rutile SnO2 (P42/mnm), Bi on Sn's site, charge 0, spin 1/2, about D2h symmetry, nucleus: Sn with 6 O at 2.04 to 2.07 Å, 3.76 Å from the atom with the most spin, mean of 4 alike by HSE06 (remark: the isotropic part lacks core polarization) -> isotropic ¹¹⁹Sn hyperfine coupling constant A$_{iso}$ -118 MHz, anisotropic part (A∥ − a)/2 of the ¹¹⁹Sn hyperfine interaction -2.81 MHz
diamond cubic Si (Fd$\bar{3}$m, no. 227), complex formed by the Cr interstitial and a substitutional Sn dopant, charge +1, spin 5/2, about C2v symmetry, nucleus: Sn with 4 Si at 2.52 to 2.61 Å and 1 Cr at 2.84 Å, part of the defect, 2.84 Å from the atom with the most spin by HSE06 (remark: the isotropic part lacks core polarization) -> isotropic ¹¹⁹Sn hyperfine coupling constant A$_{iso}$ 25.5 MHz, anisotropic part (A∥ − a)/2 of the ¹¹⁹Sn hyperfine interaction -14.0 MHz
monoclinic HfO$_{2}$ (P2$_{1}$/c, no. 14), complex formed by Hf-site Sn and Hf-site Al, charge 0, spin 1/2, about C1 symmetry, nucleus: Sn with 7 O at 2.03 to 2.37 Å, part of the defect, 2.28 Å from the atom with the most spin by DD-PBE0 on HSE06 geometries (remark: a lower, rearranged state exists; the isotropic part lacks core polarization) -> isotropic ¹¹⁹Sn hyperfine coupling constant A$_{iso}$ 77.3 MHz, anisotropic part (A∥ − a)/2 of the ¹¹⁹Sn hyperfine interaction 4.02 MHz
rock-salt MgO, Mg-site Sn, charge +1, spin 1/2, about Oh symmetry, nucleus: Sn with 6 O at 2.18 Å, part of the defect and with the most spin by PBEsol on HSE06 geometries (remark: this charge is never the stable one; the isotropic part lacks core polarization) -> isotropic ¹¹⁹Sn hyperfine coupling constant A$_{iso}$ -21437 MHz, anisotropic part (A∥ − a)/2 of the ¹¹⁹Sn hyperfine interaction 0.00 MHz